First-principles data

We ran r2SCAN+rVV10 on SnTe3 in Cmcm and found that its principal EFG component Vzz at the Sn site is -2.57 ×10²¹ V/m² and its tin electric field gradient (EFG) asymmetry parameter is 0.01. We ran hybrid DFT (HSE06) on orthorhombic Li2TlCrF8 in Cmmm and found that its calculated E_gap is 3.45 eV. We ran DFT (r2SCAN) on La3Ag4Si4 in Immm and found that its Si 3p PDOS per atom integrated over occupied states is 3.2 and its occupied Si 3p band center relative to the Fermi level is -2.42 eV. We ran DFT (r2SCAN) on orthorhombic Ba4InSbO8 in Cmmm and found that its electron effective mass along b is 0.42 m_e, its a-axis electron effective mass is 0.43 m_e and its effective electron mass in the c direction is 0.43 m_e. We ran DFT (r2SCAN) on Ho2Ni3B6 in Cmmm and found that its average Bader volume per Ho atom is 13.3 Å3, its average Bader volume per Ni atom is 11.3 Å3 and its average Bader volume per B atom is 8.9 Å3. We ran DFT (r2SCAN) on hexagonal Sc2Zn6Sn3 in P-62m and found that its nearest-neighbour Zn–Zn distance is 2.51 Å, its shortest Zn–Sn bond length is 2.62 Å and its shortest Sc–Sn bond length is 3.11 Å. We ran r2SCAN+U on tetragonal Rb3UF8 in I4/mmm and found that its ⟨q_Bader⟩(Rb) is 0.92 e, its ⟨q_Bader⟩(U) is 3.20 e and its ⟨q_Bader⟩(F) is -0.74 e. We ran DFT (r2SCAN) on Zr8O3N in C2/m (remark: metallic, and in good metals electrons carry most of the heat) and found that its bulk-to-shear modulus ratio is 1.72, its longitudinal wave velocity is 6.70 km/s, its sound velocity vT (shear mode) is 3.84 km/s, its average sound speed v_avg is 4.27 km/s, its Debye temperature θD is 502 K and its theoretical minimum κL is 1.3 W/m·K. When monoclinic Sr2BiAlO6 in P21/c is calculated with hybrid DFT (HSE06), the calculated E_gap is 2.39 eV. When monoclinic C8H18N4O5 in C2 is calculated with r2SCAN+rVV10 shifted to the HSE06 gap, the n∞ is 1.62, the optical dielectric constant is 2.64, the real refractive index (589 nm) is 1.64, the birefringence in the long-wavelength limit is 0.076, the Δn(589 nm) is 0.081 and the Abbe value is 48. We ran DFT (r2SCAN) on Ti5Ga3S in P63/mcm and found that its average Bader volume per Ti atom is 11.6 Å3, its average Bader volume per Ga atom is 22.3 Å3 and its average Bader volume per S atom is 17.5 Å3. When SmNiGa in Pnma is calculated with DFT (r2SCAN), the worst-axis ρ0λ is 21.1 ×10⁻¹⁶ Ω m². We ran DFT (r2SCAN) on SrTl2 in P63/mmc and found that its ⟨q_Bader⟩(Sr) is 1.36 e and its ⟨q_Bader⟩(Tl) is -0.68 e. We ran DFT (r2SCAN) on orthorhombic Mn4Co3Pt in Pmmm and found that its reflectivity for light of wavelength 450 nm is 53 %, its reflectivity for light of wavelength 550 nm is 48 %, its reflectivity for light of wavelength 633 nm is 44 % and its reflectivity for light of wavelength 650 nm is 43 %. When monoclinic TlMo3O8 in C2/m is calculated with r2SCAN+U, the ⟨q_Bader⟩(Tl) is 0.88 e, the ⟨q_Bader⟩(Mo) is 2.55 e and the ⟨q_Bader⟩(O) is -1.07 e. We ran DFT (r2SCAN) on monoclinic HfPd8Zn2 in C2/m and found that its plasma frequency ωp is 3.33 eV, its rms band velocity at the Fermi level is 3.32 ×10⁵ m/s, its resistivity–mean free path product (ρλ) is 18.4 ×10⁻¹⁶ Ω m², its lowest plasma frequency ωp is 2.75 eV, its maximum Drude plasma frequency is 3.99 eV and its resistivity–mean free path product along the best axis is 15.5 ×10⁻¹⁶ Ω m².